DFT results

| Compound | Space group | System | Theory | Remark | Result |
|---|---|---|---|---|---|
| rhombohedral magnesium cadmium zinc sulfide MgCdZn$_3$S$_5$ | No. 160 | ε_[1$\bar{1}$00] = +2%, uniaxial | GGA-PBEsol | - | lowest optical phonon frequency at Γ (imaginary shown as negative) 35.10 cm^-1; average ε$_∞$ 5.724; direction-averaged n(0) 2.393 |
| LiSrP | P-6m2 | +1.2% biaxial strain in the (11-20) plane | SG4 | - | lowest optical phonon frequency at Γ (imaginary shown as negative) 122.7 cm^-1 |
| Ga2AlN2As | P3m1 | - | WC | - | DOS within ~0.4 eV of E$_F$ 0.124 states/eV per atom |
| cubic MoCu$_3$ intermetallic | No. 221 | - | r²SCAN | not the ground state | calculated density 9.139 g/cm^3; mean nearest-neighbour distance 2.640 Å; lattice parameter a 3.734 Å; avg. NN distance at the Cu site (12 neighbors) 2.640 Å |
| tetragonal zirconium niobium nitride ZrNb$_2$N$_3$ | No. 129 | - | GGA-PBEsol | - | computed bandgap energy 0.00 eV |
| orthorhombic TaWTi intermetallic | No. 38 | - | GGA-PBEsol | - | ρ(300 K) 23.8 μΩ-cm |
| rhombohedral palladium platinum fluoride PdPtF$_6$ | No. 148 | +1% strain along [0001], no Poisson relaxation | PBEsol+DMFT | - | largest long-lived d-shell local moment in the paramagnetic state 1.766 μ_B; highest instantaneous on-site magnetic moment of the d electrons 1.834 μ_B |
| tetragonal Au$_5$Cu$_3$ intermetallic | No. 123 | - | EAM (force field) | - | bulk modulus K 140 GPa |
| monoclinic Mg$_2$CdZnSe$_2$S$_2$ | No. 5 | - | GGA-PBEsol | - | lowest optical phonon frequency at Γ (imaginary shown as negative) 65.08 cm^-1; average ε$_∞$ 5.535; direction-averaged n(0) 2.353 |
| cubic cerium aluminum nitride Ce$_3$AlN | No. 221 | - | HSE | doubtful | ΔE$_f$ -1.31 eV per atom |
| tetragonal BaFe$_2$SbAs | No. 107 | - | HSE | doubtful: a missing or small moment may come from starting with too little spin, or none | DOS within ~0.2 eV of E$_F$ 0.317 states/eV per atom; modulus of rigidity (Hill average) 41.03 GPa; VRH Young's modulus 102.6 GPa; elastic stiffness constant C$_{11}$ 173.7 GPa; elastic stiffness constant C$_{12}$ 22.02 GPa; elastic stiffness constant C$_{13}$ 56.35 GPa |
| CdHg5S2Se4 | P1 | -0.5% biaxial strain in the (001) plane | r²SCAN | - | strain energy 0.320 meV atom⁻¹; mean biaxial stress (tension positive) -0.367 GPa |
| Nb5As2P3 | P-6m2 | - | LDA | - | ΔE$_f$ -0.95 eV per atom |
| tetragonal MgZr$_3$ intermetallic | No. 139 | - | HSE | doubtful: the average over energy may be far from the value at the Fermi level itself, and can even change the other way | DOS within ~0.2 eV of E$_F$ 0.577 states/eV per atom |
| cubic HfZrMoRh intermetallic | No. 216 | - | r2SCAN+rVV10 | - | computed bandgap energy 0.00 eV |
| HfS3 | P21/m | +3% uniaxial strain along [100], other dimensions held | HSE06+D3 | - | lowest optical phonon frequency at Γ (imaginary shown as negative) 62.54 cm^-1 |